With r2SCAN+SOC, we obtain for a neutral copper monovacancy (site 4 of 5) in Cu₅AgNi [I4mm] (35-atom simulation cell) a density of states within about 0.4 eV of the Fermi level of 0.543 states/eV per atom. With r2SCAN meta-GGA, we obtain for TaSi(001) [P2₁3] (5.0-Å-thick slab) a surface energy of 2.23 J/m2. Calculations on silicon-site gold in Mg₂SiO₄ [P3̄m1] (sublattice concentration 1/6) with LDA+U yield a net spin moment of the cell of 1 μB and a largest spin moment on one atom of 0.613 μB. Calculations on SrPdZnGe2 [I-4m2] with OFR2 (remark: doubtful: it includes the strain energy of another functional's geometry) yield a formation energy of -0.58 eV/atom. Calculations on a (001)-oriented film of SnGaMn (approximately 12 Å thick, with In on the outermost Sn sites) with r2SCAN meta-GGA yield a work function of 4.40 eV. Calculations on a sheet of Ga4Se3S [Pmc21] (2 layers) with r2SCAN+D4 yield a cleavage energy of 0.24 J/m2. Calculations on the (100) surface of SrPt2CuGa [I-4m2] (8.3 Å film) with HISS yield a density of states within about 0.2 eV of the Fermi level of 0.329 states/eV per atom. With DFT (PBEsol), we obtain for a substitutional iron impurity in hexagonal close-packed Ru (sublattice concentration 1/36) a substitution energy of 0.23 eV.